Calculated properties

a (11-20)-oriented Mn2NiAuSb2 surface (R3m, No. 160) (6.4 Å thin film) was studied in DFT-PBEsol, where its surface energy equals 1.07 J/m2.